DFT results

crystal	symmetry	system	functional	lowest optical phonon at the zone centre (negative if imaginary) [cm⁻¹]
WMoS<sub>2</sub>Se<sub>2</sub>	P-6m2	-	r²SCAN+D3(BJ)-ATM	23.39
Pb<sub>2</sub>ZrTiO<sub>6</sub>	P4/mmm	at 5 GPa	DFT (PBE)	-239.4